DFT results

With DFT-PBEsol, we obtain for P substituting for Sb in Au3Sb2 in Ibam (12.5% P) an average DOS within approximately ±0.4 eV of the Fermi level of 0.410 states/eV per atom.
Calculations on CuNiPtTa in I$\bar{4}$m2 with EAM (force field) yield a G$_{Hill}$ of 49.88 GPa, an E$_{Hill}$ of 138.1 GPa, an elastic modulus C$_{11}$ of 234.6 GPa, an elastic modulus C$_{12}$ of 205.1 GPa, an elastic modulus C$_{13}$ of 178.0 GPa and an elastic modulus C$_{33}$ of 212.6 GPa.
With DFT-PBEsol, we obtain for a mercury-for-gallium substitution in D03 GaFe$_3$ in Fm$\bar{3}$m (25% Hg doping) a unit-cell edge length a of 5.741 angstrom, a ⟨d$_{NN}$⟩ (dopant site, 8-fold coordination) of 2.575 angstrom and a relative variation of the volume per atom of 4.021 %.
With DFT-r2SCAN, we obtain for Sn$_2$InPd$_8$ in Immm an average DOS within approximately ±0.4 eV of the Fermi level of 0.314 states/eV per atom.
With DFT-HSE06, we obtain for the (10-10) surface of Pd2InGa in P63/mmc (10.8 Å film) an average DOS within approximately ±0.2 eV of the Fermi level of 0.322 states/eV per atom.
With DFT-r2SCAN, we obtain for a neutral nickel vacancy (12-fold site) in Ni$_2$TiHfSi$_2$ in Pmn2$_1$ (24-atom simulation cell) an average DOS within approximately ±0.4 eV of the Fermi level of 0.496 states/eV per atom.
With BEEF-vdW, we obtain for a carbon-for-nitrogen substitution (1-fold site) in LiN$_3$ in R$\bar{3}$m (on 1 of 24 sublattice sites) a total spin magnetic moment of the cell of 0.998 μB and a maximum atom-resolved spin moment of 0.373 μB.
Calculations on a (100)-oriented surface of In$_2$STe$_2$ in Imm2 (thickness t = 4.4 Å) with HSE12 yield a VBM depth below vacuum of 6.2 eV.
Calculations on the (010) surface of Cs2AgCuO4 in Amm2 (10.4 Å film) with r²SCAN+rVV10 (remark: doubtful: it includes the strain energy of another functional's geometry) yield a surface energy of 0.3 J/m².
Calculations on a (11$\bar{2}$0)-oriented surface of Co$_2$BaF$_6$ in P$\bar{3}$1m (thickness t = 8.0 Å) with DFT-r2SCAN yield a net magnetization of 0.7 Bohr magnetons per atom.
Calculations on a (100)-oriented surface of alpha-YSF in P4/nmm (thickness t = 20.5 Å) with DFT-r2SCAN yield an electron affinity χ of 3.9 eV.
Calculations on Al$_4$InRh$_5$ in P4/mmm with DFT-r2SCAN yield a unit-cell edge length a of 2.969 angstrom, a lattice parameter c of 15.73 angstrom, a density of 8.824 g cm⁻³, a mean nearest-neighbour distance of 2.583 angstrom and a shortest interatomic contact of 2.540 angstrom.
With DFT-PBEsol, we obtain for the (001) surface of TlPO3 in P21/c (12.1 Å film) a calculated energy band gap of 4.0 eV.
With DFT-r2SCAN, we obtain for GaIn$_2$AgSc$_4$ in R$\bar{3}$m a volume per atom of 21 Å^3/atom.
Calculations on Ga$_2$Nb$_5$Sb in I4/mcm with DFT-r2SCAN yield a unit-cell edge length a of 6.802 angstrom and a lattice parameter c of 12.21 angstrom.
Calculations on an antimony-for-copper substitution in CuAg$_2$SiS$_4$ in I$\bar{4}$ (on 1 of 4 sublattice sites) with DFT-PBEsol yield an average DOS within approximately ±0.4 eV of the Fermi level of 0.461 states/eV per atom.
Calculations on SrPF in Cmcm with optB88-vdW yield an average DOS within approximately ±0.4 eV of the Fermi level of 0.151 states/eV per atom.
With r²SCAN+D3(BJ), we obtain for Mo$_3$Ta$_2$S$_{10}$ in Cm a mean layer spacing of 6.030 angstrom.
With BEEF-vdW, we obtain for Hf5TaFe4 in P4/mmm (remark: doubtful: it includes the strain energy of another functional's geometry) an enthalpy of formation of -0.2 eV/atom.
With PET-MAD-S 1.6 (machine-learned potential), we obtain for Cl substituting for B (6-fold site) in Ru2B3 in P63/mmc (1 in 24) a ΔE$_{sub}$ of 4.8 eV.
With DFT-HSE06, we obtain for a film, in (100) orientation, of Ni$_5$Pt$_2$Fe$_2$ (slab thickness of about 12 Å, indexed in the ordered cell, Ni atoms nearest the surface replaced with Co) a net magnetization of 1.5 Bohr magnetons per atom.
With DFT (LDA), we obtain for a (010)-oriented surface of In$_2$PSb in Cm (thickness t = 6.6 Å) a VBM depth below vacuum of 5.0 eV.
Calculations on a (100)-oriented surface of AlGa$_2$N$_2$As in Imm2 (thickness t = 5.1 Å) with DFT-PBEsol yield a work function Φ of 4.3 eV.
Calculations on the (100) surface of Li2TlAsS4 in I-42m (13.2 Å film) with HSE12+SOC (remark: doubtful: it includes the strain energy of another functional's geometry) yield a surface energy of 0.2 J/m².